DFT-r2SCAN predicts that an additional N atom in a-Ir₄₅Ta₅₅ (in one cell, at the highest saddle of the easiest endless path, with nearby atoms Ta 2.02, Ta 2.07, Ir 2.19, Ir 2.20, Ta 2.58 Å away) (remark: a learned potential made the glass) has a lowest (imaginary) vibrational frequency of N in the frozen host, of three modes of 238 cm^-1, a second-highest of the three vibrational frequencies of N in the frozen host of 392 cm^-1 and a wavenumber of the highest of three localised nitrogen modes in a rigid host of 614 cm^-1.